Relaxed structures from a DFT study of Ni on Si's site at the perfect screw dislocation in Si (Fd-3m)

They can include metastable forms and reference structures, such as a clean host or a free molecule. Learned potentials proposed many of the starting structures, and made any amorphous part.

The defect in the dipole's cell (NiSi575, net moment 2 μB), relaxed in r2SCAN:
576
Lattice="20.3435 -18.8596 1.9249 19.8426 18.8596 -1.9245 0 0 15.3992" pbc="T T T"
Si 28.889 9.814 -0.954
Si 13.286 8.965 -0.687
Si 26.654 9.075 -0.732
Si 13.281 6.609 -0.625
Si 15.505 9.773 -0.55
Si 24.41 13.015 -0.576
Si 17.763 5.874 -0.459
Si 24.436 5.926 -0.53
Si 19.973 9.041 -0.492
Si 22.194 9.847 -0.534
Si 15.505 12.132 -0.519
Si 22.188 12.207 -0.485
Si 19.981 6.683 -0.448
Si 17.722 12.938 -0.444
Si 17.792 3.519 -0.319
Si 17.701 15.295 -0.315
Si 19.911 16.115 -0.296
Si 19.849 18.47 -0.052
Si 15.737 0.357 -0.028
Si 39.062 0.403 0.001
Si 13.571 -0.456 0.05
Si 5.596 0.446 0.077
Si 28.782 0.53 0.287
Si 24.642 -3.514 0.4
Si 13.505 -2.815 0.362
Si 5.486 2.791 0.353
Si 34.525 3.476 0.385
Si 26.864 -2.701 0.541
Si 32.307 2.649 0.509
Si 11.319 -3.704 0.645
Si 7.718 3.511 0.606
Si 11.307 -6.023 0.721
Si 7.711 5.886 0.702
Si 29.145 -6.671 0.842
Si 30.012 6.669 0.846
Si 29.146 -9.035 0.921
Si 30.02 9.028 0.923
Si 9.054 -6.686 1.044
Si 9.927 9.017 0.974
Si 9.926 6.653 1.05
Si 31.36 -5.902 1.188
Si 27.749 3.685 1.247
Si 27.761 6.004 1.172
Si 12.163 9.76 1.194
Si 25.544 9.852 1.24
Si 31.353 -3.527 1.282
Si 14.411 5.843 1.347
Si 25.543 12.218 1.3
Si 6.763 -2.661 1.377
Si 12.205 2.676 1.35
Si 16.633 6.644 1.441
Si 23.322 6.708 1.406
Si 16.627 9.002 1.391
Si 23.317 9.066 1.373
Si 18.847 9.808 1.433
Si 14.381 12.913 1.395
Si 4.543 -3.479 1.496
Si 33.584 -2.801 1.531
Si 25.564 2.793 1.531
Si 14.427 3.483 1.493
Si 21.103 5.902 1.483
Si 18.838 12.165 1.475
Si 21.056 12.974 1.463
Si 10.286 -0.55 1.603
Si 18.916 2.731 1.64
Si 21.127 3.545 1.617
Si 21.027 15.33 1.601
Si 33.474 -0.456 1.808
Si 25.499 0.433 1.842
Si 23.335 -0.386 1.919
Si 2.189 0.447 1.886
Si 12.406 0.352 1.884
Si 18.989 0.379 1.906
Si 35.699 0.364 1.907
Si 16.784 -0.441 1.955
Si 6.676 -0.336 2.023
Si 19.156 -16.098 2.171
Si 21.351 -15.244 2.163
Si 21.281 -3.55 2.212
Si 16.835 -2.796 2.187
Si 21.323 -12.853 2.283
Si 19.12 -9.088 2.329
Si 19.096 -6.721 2.345
Si 14.62 -3.595 2.293
Si 23.489 -2.729 2.259
Si 35.656 2.708 2.26
Si 4.36 3.586 2.276
Si 16.88 -12.206 2.365
Si 23.565 -12.129 2.4
Si 16.886 -9.85 2.432
Si 23.576 -9.774 2.437
Si 14.633 -5.949 2.423
Si 21.309 -5.907 2.353
Si 14.659 -13.021 2.46
Si 25.795 -6.627 2.519
Si 10.155 -2.774 2.512
Si 12.412 -9.093 2.626
Si 25.798 -8.979 2.587
Si 12.417 -6.744 2.633
Si 28.041 -3.496 2.586
Si 31.153 3.481 2.555
Si 28.031 -5.862 2.706
Si 8.814 2.869 2.653
Si 31.151 5.846 2.694
Si 28.802 0.56 2.809
Si 8.711 0.563 2.929
Si 28.891 9.829 2.902
Si 7.934 -5.866 3.036
Si 11.06 5.849 3.044
Si 32.509 -6.749 3.111
Si 28.905 2.866 3.085
Si 26.66 9.075 3.145
Si 7.946 -3.496 3.153
Si 30.249 -2.772 3.228
Si 11.062 3.482 3.183
Si 13.285 6.633 3.232
Si 26.659 6.717 3.158
Si 13.279 8.996 3.169
Si 24.437 5.932 3.329
Si 15.505 9.78 3.3
Si 22.191 9.841 3.313
Si 15.498 12.137 3.332
Si 24.406 13.007 3.261
Si 34.712 -3.59 3.448
Si 17.757 5.867 3.388
Si 19.976 6.677 3.397
Si 19.97 9.034 3.355
Si 22.186 12.2 3.361
Si 17.716 12.942 3.408
Si 3.39 -2.702 3.473
Si 15.566 2.693 3.475
Si 17.781 3.509 3.526
Si 24.454 3.576 3.455
Si 17.693 15.299 3.54
Si 36.924 -2.782 3.551
Si 22.244 2.765 3.564
Si 19.904 16.112 3.561
Si 26.768 -0.342 3.714
Si 3.236 -0.356 3.804
Si 36.874 -0.429 3.78
Si 15.608 0.349 3.83
Si 22.291 0.414 3.833
Si 39.08 0.391 3.829
Si 19.83 18.462 3.824
Si 13.382 -0.463 3.932
Si 20.103 -0.409 3.86
Si 5.407 0.443 3.893
Si 32.498 0.356 3.856
Si 22.483 -16.05 4.073
Si 18.029 -15.334 4.133
Si 17.955 -3.578 4.128
Si 20.165 -2.762 4.107
Si 30.379 -0.549 4.137
Si 24.637 -3.489 4.246
Si 13.492 -2.807 4.211
Si 5.471 2.801 4.203
Si 34.518 3.489 4.248
Si 18.005 -12.978 4.267
Si 24.685 -12.922 4.328
Si 20.221 -12.157 4.252
Si 20.214 -9.804 4.298
Si 22.443 -9.019 4.348
Si 15.756 -6.73 4.337
Si 22.441 -6.661 4.304
Si 17.976 -5.936 4.264
Si 13.537 -12.242 4.432
Si 15.752 -9.085 4.369
Si 24.662 -5.851 4.399
Si 26.856 -2.667 4.363
Si 32.297 2.68 4.389
Si 26.91 -12.146 4.504
Si 13.534 -9.889 4.506
Si 26.92 -9.792 4.525
Si 11.259 -3.528 4.459
Si 7.658 3.688 4.491
Si 11.266 -5.902 4.557
Si 7.67 6.006 4.567
Si 29.15 -6.685 4.697
Si 30.017 6.651 4.687
Si 29.147 -9.043 4.772
Si 9.934 9.025 4.827
Si 30.016 9.015 4.767
Si 9.05 -6.667 4.903
Si 9.923 6.667 4.896
Si 31.401 -6.022 5.022
Si 27.802 5.885 5.035
Si 31.413 -3.702 5.095
Si 27.81 3.51 5.131
Si 12.162 9.776 5.072
Si 25.529 9.876 5.088
Si 6.772 -2.693 5.197
Si 12.215 2.647 5.228
Si 14.411 5.828 5.195
Si 16.627 8.999 5.239
Si 23.312 9.069 5.224
Si 25.529 12.232 5.152
Si 4.547 -3.492 5.33
Si 14.436 3.464 5.348
Si 21.096 5.906 5.332
Si 16.632 6.639 5.291
Si 23.313 6.711 5.257
Si 18.849 9.806 5.281
Si 18.842 12.164 5.321
Si 14.382 12.913 5.254
Si 21.062 12.974 5.311
Si 33.597 -2.812 5.379
Si 25.578 2.786 5.382
Si 21.039 15.332 5.447
Si 8.691 0.532 5.45
Si 18.908 2.733 5.485
Si 21.118 3.55 5.464
Si 33.663 -0.453 5.689
Si 6.57 -0.368 5.728
Si 18.969 0.38 5.732
Si 25.688 0.441 5.66
Si 16.781 -0.441 5.759
Si 23.464 -0.375 5.762
Si 2.194 0.421 5.795
Si 35.828 0.362 5.765
Si 12.303 0.321 5.878
Si 19.164 -16.118 6.017
Si 21.373 -15.302 6.034
Si 16.827 -2.793 6.03
Si 14.615 -3.598 6.138
Si 21.291 -3.534 6.068
Si 23.506 -2.717 6.117
Si 35.675 2.703 6.102
Si 4.357 3.577 6.134
Si 21.35 -12.947 6.162
Si 16.882 -12.21 6.22
Si 19.1 -9.048 6.238
Si 19.095 -6.696 6.202
Si 21.316 -5.889 6.207
Si 14.66 -13.014 6.321
Si 23.571 -12.15 6.252
Si 16.879 -9.853 6.277
Si 23.565 -9.795 6.29
Si 14.632 -5.952 6.266
Si 12.403 -9.091 6.449
Si 25.793 -9.015 6.424
Si 12.408 -6.734 6.435
Si 25.787 -6.653 6.361
Si 28.009 -3.502 6.408
Si 8.822 2.755 6.359
Si 31.122 3.481 6.434
Si 28.012 -5.868 6.548
Si 10.165 -2.884 6.506
Si 31.133 5.85 6.553
Si 30.359 -0.579 6.658
Si 28.889 9.815 6.746
Si 10.267 -0.578 6.781
Si 7.918 -5.861 6.895
Si 30.257 -2.886 6.935
Si 11.043 5.845 6.886
Si 32.504 -6.728 7.009
Si 7.916 -3.495 7.032
Si 11.03 3.477 7.005
Si 26.65 6.727 6.959
Si 13.286 8.964 7.013
Si 26.654 9.077 6.968
Si 28.914 2.756 7.078
Si 13.281 6.608 7.075
Si 24.411 13.013 7.125
Si 17.763 5.874 7.241
Si 24.436 5.927 7.169
Si 19.973 9.04 7.208
Si 15.505 9.772 7.15
Si 22.194 9.847 7.166
Si 15.504 12.131 7.182
Si 22.188 12.206 7.215
Si 34.708 -3.592 7.304
Si 3.413 -2.715 7.32
Si 15.584 2.698 7.336
Si 24.449 3.572 7.3
Si 19.981 6.682 7.251
Si 17.722 12.935 7.256
Si 36.918 -2.783 7.412
Si 22.237 2.765 7.404
Si 17.792 3.518 7.382
Si 17.701 15.291 7.386
Si 19.912 16.108 7.406
Si 32.393 0.322 7.56
Si 22.288 0.412 7.637
Si 3.37 -0.371 7.671
Si 20.082 -0.407 7.688
Si 26.665 -0.373 7.707
Si 36.872 -0.433 7.679
Si 15.739 0.354 7.676
Si 39.06 0.387 7.703
Si 19.851 18.461 7.65
Si 13.572 -0.456 7.751
Si 5.595 0.444 7.776
Si 22.488 -16.086 7.947
Si 18.04 -15.337 7.977
Si 17.945 -3.571 7.98
Si 20.156 -2.758 7.955
Si 28.783 0.532 7.987
Si 18.012 -12.984 8.117
Si 20.23 -12.177 8.099
Si 17.968 -5.926 8.118
Si 24.645 -3.507 8.099
Si 13.507 -2.815 8.064
Si 5.486 2.788 8.053
Si 34.523 3.469 8.085
Si 24.689 -12.927 8.189
Si 20.224 -9.825 8.162
Si 15.753 -9.085 8.219
Si 22.445 -9.021 8.202
Si 15.748 -6.728 8.189
Si 22.438 -6.665 8.155
Si 24.661 -5.865 8.246
Si 26.866 -2.697 8.241
Si 32.305 2.647 8.209
Si 13.523 -12.231 8.285
Si 11.32 -3.703 8.345
Si 7.718 3.51 8.305
Si 26.905 -12.128 8.402
Si 13.524 -9.867 8.351
Si 26.907 -9.778 8.399
Si 11.309 -6.022 8.422
Si 7.711 5.884 8.401
Si 29.144 -6.671 8.542
Si 30.011 6.67 8.544
Si 29.144 -9.035 8.62
Si 30.022 9.028 8.623
Si 9.056 -6.685 8.745
Si 9.926 6.652 8.75
Si 9.926 9.016 8.673
Si 31.359 -5.902 8.887
Si 27.748 3.685 8.946
Si 27.76 6.005 8.87
Si 12.162 9.76 8.894
Si 25.544 9.851 8.941
Si 31.351 -3.527 8.982
Si 14.41 5.842 9.047
Si 25.544 12.217 9
Si 6.763 -2.662 9.077
Si 12.205 2.676 9.05
Si 16.633 6.644 9.141
Si 23.322 6.708 9.106
Si 16.627 9.001 9.091
Si 23.317 9.066 9.074
Si 18.847 9.807 9.133
Si 14.381 12.914 9.095
Si 4.543 -3.482 9.197
Si 33.583 -2.803 9.23
Si 25.564 2.793 9.23
Si 14.427 3.483 9.193
Si 21.103 5.902 9.184
Si 18.838 12.164 9.176
Si 21.056 12.971 9.164
Si 10.286 -0.55 9.303
Si 18.916 2.731 9.341
Si 21.126 3.545 9.318
Si 21.028 15.326 9.303
Si 33.472 -0.459 9.507
Si 25.498 0.434 9.541
Si 23.335 -0.385 9.619
Si 2.196 0.422 9.599
Si 12.406 0.352 9.584
Si 18.99 0.379 9.608
Si 35.697 0.359 9.606
Si 16.786 -0.445 9.662
Si 6.675 -0.337 9.724
Si 19.157 -16.121 9.872
Si 21.369 -15.307 9.887
Si 21.279 -3.547 9.914
Si 16.84 -2.803 9.901
Si 21.349 -12.954 10.013
Si 14.623 -3.595 9.995
Si 23.489 -2.727 9.959
Si 35.653 2.702 9.96
Si 4.361 3.577 9.979
Si 16.88 -12.224 10.067
Si 23.566 -12.147 10.103
Si 16.876 -9.867 10.128
Si 23.562 -9.791 10.147
Si 19.097 -9.065 10.092
Si 19.091 -6.711 10.052
Si 14.638 -5.949 10.128
Si 21.308 -5.901 10.058
Si 14.656 -13.027 10.16
Si 25.789 -6.63 10.218
Si 10.155 -2.774 10.212
Si 12.416 -9.092 10.326
Si 25.783 -8.985 10.281
Si 12.421 -6.744 10.335
Si 28.039 -3.498 10.286
Si 31.151 3.479 10.254
Si 28.027 -5.865 10.405
Si 8.813 2.869 10.353
Si 31.147 5.844 10.393
Si 28.801 0.559 10.509
Si 8.71 0.563 10.629
Si 28.892 9.828 10.602
Si 7.934 -5.866 10.736
Si 11.06 5.849 10.743
Si 32.509 -6.748 10.81
Si 28.903 2.865 10.784
Si 26.661 9.074 10.845
Si 7.946 -3.497 10.853
Si 30.247 -2.774 10.929
Si 11.062 3.482 10.882
Si 13.285 6.633 10.931
Si 26.659 6.716 10.857
Si 13.279 8.997 10.868
Si 24.437 5.931 11.029
Si 15.505 9.781 11
Si 22.191 9.84 11.013
Si 15.498 12.138 11.031
Si 24.408 13.003 10.964
Si 34.712 -3.589 11.148
Si 17.757 5.867 11.089
Si 19.976 6.676 11.098
Si 19.97 9.034 11.056
Si 22.186 12.198 11.062
Si 17.716 12.944 11.108
Si 3.393 -2.712 11.179
Si 15.566 2.693 11.175
Si 17.781 3.509 11.227
Si 24.453 3.575 11.155
Si 17.693 15.302 11.24
Si 36.925 -2.782 11.25
Si 22.244 2.763 11.264
Si 19.904 16.114 11.261
Si 26.767 -0.343 11.413
Si 3.24 -0.37 11.515
Si 36.874 -0.426 11.48
Si 15.608 0.35 11.531
Si 22.29 0.411 11.534
Si 39.081 0.391 11.529
Si 19.831 18.467 11.525
Si 13.382 -0.463 11.632
Si 20.101 -0.412 11.563
Si 5.407 0.44 11.596
Si 32.495 0.353 11.555
Si 22.493 -16.086 11.79
Si 18.028 -15.346 11.83
Si 17.962 -3.603 11.845
Si 20.164 -2.767 11.813
Si 30.377 -0.551 11.837
Si 20.229 -12.188 11.944
Si 24.636 -3.492 11.946
Si 13.492 -2.807 11.912
Si 5.472 2.799 11.906
Si 34.512 3.482 11.946
Si 18.006 -12.991 11.97
Si 24.687 -12.93 12.031
Si 20.217 -9.836 12.029
Si 15.762 -6.737 12.043
Si 22.436 -6.668 12.008
Si 17.992 -5.972 11.993
Si 13.533 -12.246 12.13
Si 15.762 -9.091 12.069
Si 22.44 -9.026 12.063
Si 24.658 -5.855 12.1
Si 26.855 -2.669 12.063
Si 32.292 2.676 12.089
Si 26.911 -12.15 12.204
Si 13.539 -9.894 12.206
Si 26.91 -9.795 12.221
Si 11.259 -3.528 12.159
Si 7.658 3.687 12.192
Si 11.267 -5.903 12.257
Si 7.67 6.006 12.268
Si 29.148 -6.685 12.396
Si 30.016 6.65 12.387
Si 29.141 -9.044 12.469
Si 9.931 9.026 12.524
Si 30.018 9.014 12.466
Si 9.05 -6.668 12.602
Si 9.923 6.667 12.595
Si 31.401 -6.021 12.721
Si 27.801 5.883 12.735
Si 31.413 -3.701 12.795
Si 27.809 3.508 12.831
Si 12.161 9.777 12.771
Si 25.53 9.874 12.788
Si 6.772 -2.694 12.897
Si 12.215 2.647 12.928
Si 14.41 5.83 12.894
Si 16.627 9 12.939
Si 23.312 9.068 12.924
Si 25.53 12.229 12.853
Si 4.55 -3.498 13.035
Si 14.435 3.466 13.047
Si 21.096 5.905 13.032
Si 16.632 6.64 12.99
Si 23.313 6.71 12.957
Si 18.849 9.807 12.981
Si 18.843 12.166 13.021
Si 14.383 12.916 12.954
Si 21.062 12.976 13.011
Si 33.599 -2.808 13.079
Si 25.577 2.783 13.081
Si 21.038 15.335 13.147
Si 8.691 0.532 13.151
Si 18.907 2.732 13.185
Si 21.117 3.549 13.164
Si 6.571 -0.37 13.429
Si 33.665 -0.447 13.388
Si 18.969 0.379 13.433
Si 25.686 0.437 13.36
Si 16.781 -0.444 13.458
Si 23.461 -0.382 13.462
Si 2.192 0.429 13.497
Si 35.831 0.371 13.464
Si 12.302 0.322 13.577
Si 19.165 -16.115 13.718
Si 21.373 -15.3 13.736
Si 16.828 -2.797 13.731
Si 14.616 -3.601 13.838
Si 21.288 -3.551 13.77
Si 23.502 -2.727 13.819
Si 35.678 2.716 13.801
Si 4.358 3.582 13.835
Si 21.347 -12.934 13.872
Si 16.864 -12.223 13.914
Si 19.117 -6.784 13.943
Si 21.313 -5.914 13.919
Si 14.647 -13.023 14.02
Si 23.573 -12.148 13.951
Si 16.88 -9.872 13.986
Si 23.559 -9.795 14.006
Si 19.138 -9.186 14.028
Si 14.634 -5.955 13.967
Si 12.407 -9.092 14.148
Si 25.792 -9.017 14.126
Si 12.409 -6.735 14.134
Si 25.785 -6.656 14.062
Si 28.009 -3.502 14.107
Si 8.822 2.755 14.059
Si 31.12 3.48 14.134
Si 28.011 -5.869 14.248
Si 10.165 -2.884 14.205
Si 31.131 5.85 14.254
Si 30.36 -0.579 14.358
Si 10.267 -0.578 14.48
Si 7.918 -5.862 14.594
Si 30.257 -2.886 14.635
Si 11.043 5.845 14.586
Si 32.504 -6.727 14.708
Si 7.916 -3.496 14.732
Si 11.031 3.477 14.705
Si 26.651 6.725 14.659
Si 28.913 2.755 14.778
Si 34.71 -3.589 15.004
Si 3.412 -2.711 15.019
Si 15.583 2.7 15.033
Si 24.448 3.57 14.999
Si 36.92 -2.776 15.111
Si 22.237 2.763 15.104
Si 32.394 0.324 15.26
Si 22.287 0.408 15.336
Si 3.369 -0.363 15.37
Si 20.082 -0.412 15.386
Si 26.663 -0.375 15.407
Si 36.874 -0.423 15.378
Si 22.485 -16.071 15.65
Si 18.047 -15.316 15.673
Si 20.203 -12.026 15.737
Si 17.947 -3.583 15.674
Si 20.156 -2.765 15.654
Si 18.022 -12.946 15.812
Si 17.973 -5.944 15.817
Si 24.687 -12.923 15.89
Ni 20.245 -9.78 15.898
Si 15.753 -9.091 15.922
Si 22.393 -9.069 15.914
Si 15.748 -6.734 15.889
Si 22.435 -6.699 15.86
Si 24.658 -5.876 15.948
Si 13.521 -12.232 15.986
Si 26.904 -12.127 16.103
Si 13.523 -9.868 16.052
Si 26.909 -9.776 16.099
